| compound | theory | d(Mo–C) at the transition state for the bond being cleaved [Å] | TS imaginary mode frequency with a frozen slab (absolute value) [cm-1] | net Bader charge of the adsorbate at the transition state [e] | ZPE difference between transition state and initial state [eV] |
|---|---|---|---|---|---|
| reaction MoH(EtCp)2* → MoH(EtCp)* + (EtCp)* on Mo(110) | rev-vdW-DF2 | 3.02 | 34 | -1.39 | 0.03 |